1. interstitial O near the interface of orthorhombic Hf0.5Zr0.5O2(100) on amorphous SiO2, 1.3 Å into the amorphous SiO2 from interface 1, bonded to 1 O + 1 Si at charge 0, bonded to 1 Hf + 1 Si at charge -2: DFT-r2SCAN (remark: one site in one model; shallow levels aren't counted) favoured charge state with the Fermi level at the valence band edge of orthorhombic Hf0.5Zr0.5O2 0.00 e, lowest-formation-energy charge state at the CBM of orthorhombic Hf0.5Zr0.5O2 -2 e
2. interstitial O near the interface of orthorhombic Hf0.5Zr0.5O2(100) on amorphous Al2O3, 0.6 Å into the orthorhombic Hf0.5Zr0.5O2 from interface 1, bonded to 1 Al + 1 Hf + 1 O + 1 Zr at charge +2, bonded to 1 Al + 1 Hf + 1 Zr at charge -2: DFT-HSE06 (remark: one site in one model; shallow levels aren't counted; the defect moves or rebonds away from this site) favoured charge state with the Fermi level at the valence band edge of orthorhombic Hf0.5Zr0.5O2 2 e, lowest-formation-energy charge state at the CBM of orthorhombic Hf0.5Zr0.5O2 -2 e